First-principles data

Calculations on Al6Se5S [P3m1, No. 156] with PBEsol+D3 yield a hole mass (harmonic mean over directions) of 0.597 m_e.
With SCAN, we obtain for InGa2AlAs4 [I-4] a hole mass (harmonic mean over directions) of 0.133 m_e.
Calculations on Sr3Ti2O7 [Imm2] (on the lattice of Ca3Ti2O7) with DFT-PBEsol yield a hole mass (harmonic mean over directions) of 1.336 m_e.
Calculations on NaBeSb [P4/nmm, No. 129] with DFT-PBEsol yield a hole mass (harmonic mean over directions) of 0.225 m_e.
Calculations on CFN [Imm2, No. 44] (at 3 GPa) with rSCAN yield a hole mass (harmonic mean over directions) of 2.423 m_e.
Calculations on ordered SiS0.5Se1.5 [C2/m, No. 12] (C2/m atomic arrangement with 50% mixed pairs) with DFT (LDA) (remark: doubtful) yield a hole mass (harmonic mean over directions) of 1.734 m_e.
Calculations on NaCdF3 [Pm-3m, No. 221] with PBEsol+D3(BJ) (remark: doubtful) yield a hole mass (harmonic mean over directions) of 0.933 m_e.
With DFT-PBEsol, we obtain for Ca2Ag2Bi2Se3S3 [Pm] (on the lattice of Sr2Ag2Bi2Se3S3) (remark: doubtful) a hole mass (harmonic mean over directions) of 1.232 m_e.